Calculated properties

According to MACE-MPA-0 (machine-learned potential), Mg7SSe6 (Imm2) has an isotropic shear modulus μ (Hill approximation) of 18.62 GPa, a Young's modulus (Voigt–Reuss–Hill average) of 49.70 GPa, an isotropic Poisson ratio (VRH) of 0.334, a longitudinal sound speed in the polycrystalline material of 4.981 km/s, a v_t (polycrystal) of 2.484 km/s and a θ_D^el of 278.1 K.
At the DFT-LDA level, rock salt gallium mononitride shows an isotropic shear modulus μ (Hill approximation) of 163.0 GPa, a Young's modulus (Voigt–Reuss–Hill average) of 399.8 GPa, a single-crystal elastic constant C11 of 379.9 GPa, a single-crystal elastic constant C12 of 175.4 GPa and a single-crystal elastic constant C44 of 222.8 GPa. Experiment gives GaN (P63mc) a shear modulus of 118 GPa and a Young's modulus of 323 GPa (single crystal, 298 K).
At the PET-OMAD-S (machine-learned potential) level, hexagonal HfZrN2 (P-6m2, #187) shows an isotropic shear modulus μ (Hill approximation) of 150.4 GPa, a Young's modulus (Voigt–Reuss–Hill average) of 372.1 GPa, a single-crystal elastic constant C11 of 448.1 GPa, a single-crystal elastic constant C12 of 149.5 GPa, a single-crystal elastic constant C13 of 117.1 GPa and a single-crystal elastic constant C33 of 458.1 GPa.
According to SCAN, zinc blende ZnO has an isotropic shear modulus μ (Hill approximation) of 54.73 GPa, a Young's modulus (Voigt–Reuss–Hill average) of 147.3 GPa, a single-crystal elastic constant C11 of 206.3 GPa, a single-crystal elastic constant C12 of 135.6 GPa and a single-crystal elastic constant C44 of 73.36 GPa. In experiments on ZnO (hexagonal, P63mc), the shear modulus is 45 GPa (293 K, polycrystal average from single-crystal data). In experiments on ZnO (wurtzite, P63mc), the Young's modulus is 124 GPa (Voigt average from measured single-crystal stiffnesses).
According to SevenNet-l3i5 (machine-learned potential), orthorhombic NiAgSn8 (C222, #21) has an isotropic shear modulus μ (Hill approximation) of 6.55 GPa, a Young's modulus (Voigt–Reuss–Hill average) of 18.69 GPa, an isotropic Poisson ratio (VRH) of 0.426, a longitudinal sound speed in the polycrystalline material of 2.632 km/s, a v_t (polycrystal) of 0.942 km/s and a θ_D^el of 108.8 K.
According to SevenNet-l3i5 (machine-learned potential), rhombohedral Sn4S7Te (R3m, #160) has an isotropic shear modulus μ (Hill approximation) of 15.93 GPa, a Young's modulus (Voigt–Reuss–Hill average) of 41.06 GPa, a single-crystal elastic constant C11 of 52.42 GPa, a single-crystal elastic constant C12 of 19.40 GPa, a single-crystal elastic constant C13 of 20.44 GPa and a single-crystal elastic constant C33 of 68.38 GPa.
According to DFT (PBE), half-Heusler TaFeSb (F-43m) has an isotropic shear modulus μ (Hill approximation) of 88.43 GPa, a Young's modulus (Voigt–Reuss–Hill average) of 226.9 GPa, a single-crystal elastic constant C11 of 325.5 GPa, a single-crystal elastic constant C12 of 98.27 GPa and a single-crystal elastic constant C44 of 74.73 GPa.
At the PBE+D3 level, orthorhombic ZnSnCSe (I212121, #24) shows an isotropic shear modulus μ (Hill approximation) of 37.06 GPa and a Young's modulus (Voigt–Reuss–Hill average) of 95.98 GPa.